{"compound": "Ga1 N1", "system": "complex of a Li-for-Ga substitution and an As-for-N substitution, charge +1, spin 1/2, about C1 symmetry, nucleus: Li with 3 N at 1.89 to 2.06 Å, 1 As at 2.32 Å and 3 Ga at 2.41 to 2.58 Å, part of the defect, 2.32 Å from the atom with the most spin", "method": "HSE06", "remark": "a lower, rearranged state exists; the sign means little, as η is near 1", "quadrupole coupling constant χ(⁷Li) [MHz]": 0.36, "quadrupole asymmetry parameter": 0.98}
{"compound": "amorphous ternary oxide containing indium and zinc in a mole ratio of 2 to 1", "system": "O atom (bonded to 1 In and 3 Zn; 2.71 Å from the defect) at an O vacancy holding two H (charge 0; as two H on metals; the missing O was bonded to 1 In and 2 Zn; nearest metals Zn at 2.0 Å, In at 2.1 Å, Zn at 2.3 Å, In at 3.4 Å and In at 3.4 Å)", "method": "r2SCAN", "remark": "such values missed their lab check; a learned potential made the glass", "¹⁷O quadrupole coupling constant (C_Q) [MHz]": -1.42, "η (EFG)": 0.49}
{"compound": "H at an interstitial site in amorphous In-Si oxide (In:Si = 14:1 at. ratio)", "method": "DD-PBE0", "remark": "a learned potential made the glass; not checked against measurements", "standard deviation σ over samples of the transition energy level ε(+1/-1), based on the energetically preferred site of each charge state, with q = -1 limited to hydride geometries [eV]": 0.16}
{"compound": "rutile TiO2", "system": "complex of a F-for-O substitution and a F-for-O substitution, charge 0, spin 1, about C2 symmetry, nucleus: Ti with 6 O at 1.91 to 2.00 Å, 3.56 Å from the atom with the most spin, mean of 2 alike", "method": "DD-PBE0 on HSE06 geometries", "spin-up minus spin-down electron count in the atom's Voronoi cell [electrons]": 0.022}
{"compound": "organosilicate glass (SiCOH) with one methyl group to each Si (modelled as Si22C22O33H66)", "system": "reaction Si-CH3 + HBr → Si-Br + CH4 of one molecule with one Si-CH3 bond, at one 1.84 Å bond picked as typical, with the attacked Si bonded to 3 O and 1 C, and the leaving C to 3 H and 1 Si at angles of 109°, 112° and 112° to the bond", "method": "rev-vdW-DF2 on r2SCAN+rVV10 geometries", "remark": "not checked against measurements; the glass is a bond-switching model", "energy of the pre-reaction complex relative to the gas-phase molecule and the bare glass [eV]": -0.50}
{"compound": "Si-Ge bond breaking by F⁻(aq) in SiGe modeled as a SiH2(GeH3)-GeH3 cluster", "system": "with 1 more explicit water and 1 M etchant, adduct-forming associative path", "method": "ωB97M-V/SMD//B3LYP-D4", "remark": "this method missed its lab check; with so few waters the separated reactants lie too high, so the etchant seems too reactive", "E_elec(RC) rel. to isolated reactants [kJ mol⁻¹]": -11.5, "electronic energy of the Si–F bond-forming first transition state with respect to the separated reactants [kJ mol⁻¹]": -13.4, "electronic energy ΔE of the first intermediate (an adduct) with the separated reactants as zero [kJ mol⁻¹]": -35.4, "ΔE_elec of INT2 (bond broken, new group on the center) vs. separated reactants [kJ mol⁻¹]": -11.3, "relative electronic energy of intermediate 3 (bond cleaved, new group bound to the central atom) vs. separated reactants [kJ mol⁻¹]": -13.5, "ΔE_elec of hydrogen-transfer TS4 relative to infinitely separated reactants [kJ mol⁻¹]": 7.3}
{"compound": "otherwise adsorbate-free InSb(110) surface", "system": "reaction AsH3(g) + CH3* → AsH2* + CH4(g) (exchange with a surface group; the molecule's H atom bonds to the surface group's C atom, and the rest of the molecule stays on the surface) at a surface In atom, next to an H-covered Sb atom, in-plane cell area 1.80 nm²", "method": "transition-state theory on ωB97M-V//r2SCAN+rVV10", "remark": "not checked against measurements", "common logarithm of the barrier-crossing frequency per free site, in s⁻¹, from the gas at 1 Torr and 300 °C": -4.1, "common logarithm of the barrier-crossing frequency per free site, in s⁻¹, from the gas at 1 Torr and 400 °C": -3.2, "common logarithm of the barrier-crossing frequency per free site, in s⁻¹, from the gas at 1 Torr and 500 °C": -2.5, "log10(k/s⁻¹) from the adsorbed state at 300 °C": 1.0, "log10(k/s⁻¹) from the adsorbed state at 400 °C": 2.5, "log10(k/s⁻¹) from the adsorbed state at 500 °C": 3.7}
{"compound": "polar orthorhombic (Pca21) ZrO2 with La on 6.25% of the cation sites and compensating vacancies on 1.56% of the O sites", "system": "(001) epitaxial film, biaxial strain of 0%, alloy modelled by one Zr30La2O63 SQS, spatially uniform switching via a tetragonal structure", "method": "PBEsol", "remark": "the same calculation in r2SCAN+rVV10 missed its lab check; real films switch at far lower fields", "theoretical intrinsic coercivity from the steepest slope of the polarization-reversal path, forward [MV/cm]": 6.6, "intrinsic Ec from the steepest slope of the path (backward) [MV/cm]": 3.0}
{"compound": "Ge on Hf's site in amorphous Hf41Si11N48", "system": "mean over sites", "method": "PBEsol on r2SCAN geometries", "remark": "not checked against measurements; a learned potential made the glass; some hops end in hardly any well; sites were chosen for an easy hop of the host's atom", "ΔE‡ for the hop into a neighboring Hf vacancy [eV]": 0.62}
{"compound": "Si", "system": "complex of a Ni interstitial and substitutional N, net magnetization 0 μB (q = +1), 1 μB (q = 0), metastable geometry for q = 0", "method": "DD-r2SCAN", "remark": "such values missed their lab check", "PL band width W(0 K) for electron capture by the +1 state [eV]": 0.10}
{"compound": "cubic C1 Si1", "space_group": "F-43m", "system": "hydrogen interstitial at the C-core 30-degree Shockley partial, Burgers vector 1/6⟨112⟩, line along ⟨110⟩, glide plane (111), core structure: glide set, with its core atoms paired along the line, one defect per 12.3 Å of line", "method": "HSE06 on r2SCAN geometries", "remark": "the same calculation in r2SCAN missed its lab check in Si; the core shifts or is rebuilt, so it depends on the defects' spacing", "defect–dislocation binding energy at midgap EF, q = 0 at the core and q = +1 in the bulk, positive for attraction [eV]": 1.96, "defect–dislocation interaction energy at defect charge q = -1, with attraction counted as positive [eV]": 2.67}
{"compound": "interstitial Be in amorphous TaB2", "system": "optimized from starting points in the largest free-volume pockets, avg. over sites", "method": "PBEsol on r2SCAN geometries", "remark": "the same calculation in r2SCAN missed its lab check; a learned potential made the glass; some hops don't start from their lowest state; other atoms move most in some hops; single hops understate the barrier to diffusion", "minimum single-hop barrier [eV]": 1.42, "solution energy at the transition state of the lowest-barrier hop (bulk Be reference) [eV]": 1.13}